Calculated properties

At the r2SCAN with semicore states level, a Zn atom (bonded to 4 O at 1.92 to 2.12 Å) in glassy InGaZnO₄ (melt-quench model no. 5, without defects) (remark: such values missed their lab check; a learned potential made the glass) shows a C_Q(⁶⁷Zn) of 24.0 MHz.